Compound	Case	Theory	Remark	Result
Ga-Zn-O in the amorphous phase (Ga:Zn at. ratio 1:1)	O atom (neighbours Zn at 1.96 Å (which has 4 O), Zn at 1.98 Å (4 O), Zn at 2.02 Å (4 O), Zn at 2.09 Å (5 O)), melt-quench model no. 2, without defects, 1 eV smearing, energy calibration from the experimental ZnO peak position	r²SCAN with a full core hole	such values missed their lab check; a learned potential made the glass	onset of the O K-edge absorption (where the cross-section reaches 0.25 Mb) 532.18 eV; centroid of the O K-edge absorption (over 528 to 548 eV) 538.36 eV; peak energy of the O K-edge absorption (1st of 2 peaks) 534.0 eV; peak energy of the O K-edge absorption (2nd of 2 peaks) 537.8 eV
amorphous In-Ga-Zn-O (In:Ga:Zn = 3:1:1)	random O atom, defect-free	LAK with a full core hole on r²SCAN geometries	such values missed their lab check; a learned potential made the glass	onset of the O K-edge absorption (where the cross-section reaches 0.25 Mb, with 1 eV broadening, calibrated to ZnO's measured peak, mean over 64 sites) 531.79 eV; onset of the O K-edge absorption (where the cross-section reaches 0.25 Mb, with 1 eV broadening, calibrated to ZnO's measured peak, lowest of 64 sites) 530.61 eV; onset of the O K-edge absorption (where the cross-section reaches 0.25 Mb, with 1 eV broadening, calibrated to ZnO's measured peak, highest of 64 sites) 532.82 eV; scatter (1σ) of the onset of the O K-edge absorption (over 64 sites) 0.42 eV; onset of the O K-edge absorption (where the cross-section reaches 0.25 Mb, with 1 eV broadening, calibrated to ZnO's measured peak, mean over the 15 sites where it's bonded to 2 In and 1 Ga) 531.89 eV; onset of the O K-edge absorption (where the cross-section reaches 0.25 Mb, with 1 eV broadening, calibrated to ZnO's measured peak, mean over the 7 sites where it's bonded to 2 In, 1 Ga and 1 Zn) 532.06 eV
amorphous In-Ga oxide (In:Ga = 1:2)	O atom (neighbours Ga at 1.88 Å (which has 4 O), Ga at 1.93 Å (4 O), In at 2.12 Å (6 O); 2.1 Å from the defect) at an O vacancy (charge +2; the missing O was bonded to 3 In and 1 Ga; nearest metals Ga at 2.3 Å, In at 2.3 Å, In at 2.4 Å, In at 2.7 Å and Ga at 2.9 Å), 1 eV broadening, energy scale calibrated to ZnO's measured peak	r²SCAN with a full core hole	such values missed their lab check; a learned potential made the glass	onset of the O K-edge absorption (where the cross-section reaches 0.25 Mb) 532.55 eV; centroid of the O K-edge absorption (over 528 to 548 eV) 538.58 eV; peak energy of the O K-edge absorption (1st of 2 peaks) 534.3 eV; peak energy of the O K-edge absorption (2nd of 2 peaks) 538.0 eV
amorphous In-Ga-Zn oxide (In:Ga:Zn = 3:1:2)	O atom (neighbours Ga at 1.86 Å (which has 4 O), Zn at 1.86 Å (4 O), In at 2.18 Å (6 O)), defect-free, quenched sample 6, 1 eV broadening, energy scale calibrated to ZnO's measured peak	r²SCAN with a full core hole	such values missed their lab check; a learned potential made the glass	onset of the O K-edge absorption (where the cross-section reaches 0.25 Mb) 532.07 eV; centroid of the O K-edge absorption (over 528 to 548 eV) 538.55 eV; peak energy of the O K-edge absorption (1st of 3 peaks) 534.3 eV; peak energy of the O K-edge absorption (2nd of 3 peaks) 537.7 eV; peak energy of the O K-edge absorption (3rd of 3 peaks) 543.7 eV